Simulation summary

HSE06 predicts that La on Zr's site in a stack of orthorhombic Hf0.5Zr0.5O2 between W(001) electrodes with 6.0 more O per nm² (2.7 Å from the electrode's outer plane at interface 1, at a site bonded to 7 O, 7.5×10¹³ per cm²) (remark: one site in one model; includes a wider rearrangement of the stack; a hybrid's energy for a metal is a doubtful reference; not checked against measurements) has a formation energy E$_{form}$ at the metal electrode's Fermi level (chemical potentials from dhcp La and hcp Zr) of -0.91 eV.
HSE06 gives H_i in an amorphous-SiO$_2$ stack bounded by Ru(0001) electrodes, with 1.1 more O atoms per nm² (1.1 Å from the electrode's outer plane at interface 1, 10.5×10¹³ per cm²) (remark: one site in one model; run without spin; not checked against measurements) an E^f at E$_F$ of the metal electrode, vs. H$_2$ molecules of -0.75 eV.
PBEsol predicts that B_i in an amorphous-Al$_2$O$_3$ stack bounded by Mo(110) electrodes, with 6.2 more O atoms per nm² (1.2 Å from the electrode's outer plane at interface 1, 8.9×10¹³ per cm²) (remark: one site in one model; not checked against measurements) has a formation energy at the electrode's Fermi level (against α-rhombohedral B) of -0.39 eV.
LAK predicts that interstitial O in a stack of monoclinic HfO2(010) between Mo(110) electrodes with 5.6 more O per nm² (3.8 Å from the electrode's outer plane at interface 1, in the monoclinic HfO2, 9.4×10¹³ per cm²) (remark: one site in one model; the defect moves or rebonds away from this site; only one void was searched; not checked against measurements) has an E^f at E$_F$ of the metal electrode, vs. O$_2$ molecules of -3.81 eV.